RPBE//rev-vdW-DF2 run on the reaction N2H4* → NH2NH* + H* on Rh(111) precovered with 1.3 acac per nm², 1.57 nm² cell, acac: acetylacetonate (remark: any barrier to entering the layer is left out) finished: transition-state level on the energy profile, with the gas-phase reactant as zero = 0.23 eV
HSE06 on r2SCAN geometries run on amorphous In-Ga-Zn-O (In:Ga:Zn = 1:1:2), O atom (bonded to 1 In and 3 Zn; 3.22 Å from the defect) at an O vacancy holding one H (charge +1; as H on metal; the missing O was bonded to 1 Ga and 2 Zn; nearest metals Zn at 1.7 Å, Zn at 1.8 Å, Ga at 2.6 Å, Zn at 3.1 Å and Ga at 3.2 Å) (remark: such values missed their lab check; a learned potential made the glass) finished: ¹⁷O quadrupole coupling constant (C_Q) = -3.09 MHz
transition-state theory on PBE0-D3(BJ) on r2SCAN+rVV10 geometries run on amorphous Si4O5N2 network, one NH3 molecule (remark: not checked against measurements; a learned potential made the glass; uncertain by an order of magnitude or more; a real film may be far more permeable; in some cells a lower path may be missing, or one of the path's saddles is unconfirmed, so the barrier may be too low) finished: log10 of the permeability coefficient in mol/(m·s·Pa) at infinite dilution and 200 °C, median over 5 simulation cells = -27.2, log10 of the permeability coefficient in mol/(m·s·Pa) at infinite dilution and 400 °C, median over 5 simulation cells = -23.8, log10 of the permeability coefficient in mol/(m·s·Pa) at infinite dilution and 900 °C, median over 5 simulation cells = -20.2
r2SCAN+rVV10 run on polar orthorhombic (space group No. 29) Hf0.5Zr0.5O2 co-substituted with La (3.12% of cation sites) and Y (3.12% of cation sites) plus compensating O-site vacancies (1.56% of O sites), stress-free, one quasi-random Hf15Zr15LaYO63 cell (remark: not checked against measurements) finished: lattice constant a = 5.268 angstrom, lattice parameter b = 5.056 angstrom, lattice constant c = 5.096 angstrom
r2SCAN+rVV10 run on single Mn atom on freestanding 1H-WS2 monolayer with two adjacent S vacancies in the top S layer, where it lands from below (remark: this method missed its lab check) finished: z coordinate relative to the sheet's mid-plane = -3.22 angstrom
r2SCAN+rVV10 run on 4-layer stack of BN in Ab Bc Cb Bc stacking, sites lettered from the bottom, anions in capitals finished: lattice const. (fixed to the 1L value) = 2.498 angstrom
ωB97M-V/C-PCM//B3LYP-D4 run on Si-C cleavage by HF(aq) in Si(OH)2F-CH2SiH3 (cluster model for SiC or SiCO), 3 further explicit waters, etchant at 1 mol/L, an alternative to the lowest path found, associative path (remark: this method missed its lab check) finished: ΔG‡(25 °C, largest rise from reactants or any earlier minimum) = 160.0 kJ mol⁻¹
RPBE ΔSCF on r2SCAN+rVV10 geometries run on bare Al(111), W atom (in F5W; bonded to 5 F, and to 2 Al of the surface) of reacted WF6 (split into F5W (on Al) and F (on Al)), coverage 0.91 per nm² (remark: its lab check passed, but had no case like this; its calibration, in a metal, may not carry over; other products may be lower; less sure for a transition metal in a compound) finished: W 4f7/2 core-level binding energy (CLBE, Fermi-level reference, aligned to one measured peak) = 32.98 eV
PBEsol on r2SCAN geometries run on V2N [P-31m], W diffusion via vacancies, on V's site, paired with a vacancy of V, rich limits set by the pure elements or spontaneous vacancies, ignoring other compounds (remark: the same calculation in r2SCAN missed its lab check; a lower path may be missing; diffusion in real samples may be far faster) finished: activation energy of diffusion with equilibrium vacancies, V-rich = 6.16 eV, activation energy of diffusion with equilibrium vacancies, N-rich = 4.47 eV
RPBE + defect scattering theory run on CoSi [P213], off-center H on the Si site (remark: not checked against measurements; only the initial slope, as a whole at.% may add far less; may not be converged with the cell's size; it's magnetic in only some functionals) finished: dilute-limit defect resistivity per at.% = 1010 μΩ cm per at.%
DD-RSH-CAM run on InAl7N8 [Cm], point defect Cd_Al, an ordered alloy, on the 2a site with 4 N neighbours at a mean 1.91 Å (remark: a lower state may be missing; this method missed its lab check on levels) finished: photoluminescence linewidth at 300 K for recombination of a conduction-band electron with the defect in charge state 0 = 0.53 eV
rev-vdW-DF2 run on AlH2(acac)* on Mo(110), acac: acetylacetonate (remark: some starts fell apart, so it may be short-lived) finished: ZPE change on adsorption = -0.08 eV, Bader charge on the adsorbate (net) = -1.53 e, work-function difference between the surface with and without the adsorbate, one adsorbate per 1.12 nm² = -0.50 eV, harmonic ν_max of the adsorbate = 3039 cm-1
r2SCAN+rVV10 run on polar orthorhombic (Pca21) HfO2 with Sn on 18.8% of the cation sites, stress-free, one quasi-random Hf26Sn6O64 cell, uniform polarization reversal with oxygen crossing the cation planes, through Pbcm (remark: this method missed its lab check; real films switch at far lower fields) finished: intrinsic switching field from the maximum slope of the energy path, forward = 16.4 MV/cm, intrinsic coercive field for backward switching, from the steepest slope of the energy path = 16.4 MV/cm
rev-vdW-DF2 with HSE06 band edges run on B-Ta2O5 [C2/c], point defect Si_O, on the 4e site with 2 Ta neighbours at a mean 1.91 Å, with the pure elements as reservoirs (remark: a lower state may be missing; an unsure finite-size correction; not checked against measurements) finished: defect formation energy at mid-gap = -1.03 eV, defect charge state q (E_F at midgap) = 6 e
r2SCAN+rVV10//rev-vdW-DF2 run on AlH3F* → AlH2F* + H* on the Al-terminated Al3Ti(110) surface (remark: the same calculation in rev-vdW-DF2 missed its lab check) finished: E_TS − E_IS, with the adsorbed reactant as initial state = 0.02 eV
ωB97M-V//ωB97X-D3(BJ) run on gas-phase ion-pair formation e⁻ + Mo(iPrCp)H2 → Mo(iPrCp)H⁺ + H⁻ + e⁻ (remark: not checked against measurements; a ground state's spin is unsure) finished: minimum energy thermochemically required for the reaction at 0 K = 8.14 eV
LAK on r2SCAN geometries run on amorphous In-Ga-Zn oxide (In:Ga:Zn = 4:2:3), O atom (bonded to 1 In, 1 Ga and 1 Zn at 1.83 to 2.21 Å) (the higher in coupling of 2 such), defect-free, quenched sample 3 (remark: such values missed their lab check; a learned potential made the glass) finished: ¹⁷O quadrupole coupling constant (C_Q) = 5.45 MHz
ωB97X-D3(BJ) run on gaseous AlH3⁺, doublet, cation of: aluminium trihydride finished: vibrational wavenumber in the harmonic approximation (mode 1 out of 6, lowest first) = 395 cm-1, vibrational wavenumber in the harmonic approximation (mode 2 out of 6, lowest first) = 506 cm-1, vibrational wavenumber in the harmonic approximation (mode 3 out of 6, lowest first) = 751 cm-1, vibrational wavenumber in the harmonic approximation (mode 4 out of 6, lowest first) = 1271 cm-1, vibrational wavenumber in the harmonic approximation (mode 5 out of 6, lowest first) = 1650 cm-1, vibrational wavenumber in the harmonic approximation (mode 6 out of 6, lowest first) = 2125 cm-1
LDA run on wurtzite AlN with 8.33% Zn and 8.33% Ti on the cation sublattice, (0001) film at +2% biaxial strain, one quasi-random Al40Zn4Ti4N48 cell (remark: the same calculation in r2SCAN+rVV10 missed its lab check) finished: high-frequency dielectric constant perpendicular to the c axis = 5.10, ε_zz^∞ (z ∥ c) = 5.56
LAK ΔSCF on r2SCAN geometries run on amorphous In-Ga-Zn-O (In:Ga:Zn = 10:1:1), In atom (neighbours O at 2.06, 2.12, 2.13, 2.19 and 2.24 Å; nearest metal In at 3.23 Å; 2.27 Å from the defect) at an O vacancy (charge +2; the missing O was bonded to 3 In and 1 Zn; nearest metals Zn at 2.3 Å, In at 2.3 Å, In at 2.4 Å, In at 2.7 Å and Zn at 3.1 Å) (remark: not checked against measurements; a learned potential made the glass; without the cell's charged background, about 0.2 eV higher per unit of positive charge) finished: ΔE_B(In 3d) with respect to the pristine-film In average = 0.49 eV
DD-PBE0 run on an interstitial O2 molecule in amorphous In-Zn oxide (In:Zn = 5:1), at a site beside a void where it rests at charge 0 as a triplet O2 molecule, with O bonded to no metal, and O bonded to no metal (remark: a learned potential made the glass; not checked against measurements, and a related check on crystals missed; one site in one model) finished: (0/−1) level's depth below the conduction band minimum = 0.31 eV
HSE06 on r2SCAN geometries run on amorphous InGaZnO4 (cooled at 3 K/ps), Ga atom (bonded to 5 O; 3.75 Å from the defect) at interstitial H (charge -1; as a hydroxyl; nearest metals Ga at 2.2 Å, In at 2.5 Å, Zn at 2.6 Å, Ga at 2.7 Å and Ga at 2.8 Å) (remark: such values missed their lab check; a learned potential made the glass; it may ionize in a larger cell; metals trap two of the electrons, and in HSE06 such forms are almost never as stable as charge +1; includes a lasting rearrangement of the glass) finished: ⁷¹Ga NMR quadrupolar coupling parameter C_Q = -16.0 MHz
CCSD(T)//ωB97X-D3(BJ) run on gas-phase dissociative electron attachment e⁻ + SiMe2(nPr) → SiMe2 + nPr⁻ (remark: not checked against measurements) finished: minimum energy thermochemically required for the reaction at 0 K = 2.53 eV
LC-ωPBE-D3(BJ)/SMD//B3LYP-D4 run on aqueous reaction of HF with the hydrogen-terminated Si10 cage that cleaves the SiH(OH)-Si bond at an edge site representing the (100) surface, 3 further explicit waters, etchant at 1 mol/L, associative path (remark: this method missed its lab check) finished: Gibbs energy change ΔG for forming the prereaction complex from the separated reactants at 25 °C = 15.1 kJ mol⁻¹, Gibbs free energy of the first intermediate (adduct) relative to the separated reactants at 25 °C = 60.5 kJ mol⁻¹, relative Gibbs energy of TS2 (Si-Si cleavage, 25 °C, separated reactants = 0) = 89.8 kJ mol⁻¹, G(INT2) − G(separated reactants) at 25 °C (bond broken, new group on the center) = 80.4 kJ mol⁻¹, G_rel of the 3rd TS (2 H transfers, T = 25 °C, separated reactants as reference) = 77.4 kJ mol⁻¹, product-complex free energy at 25 °C, referenced to the free reactants = -55.8 kJ mol⁻¹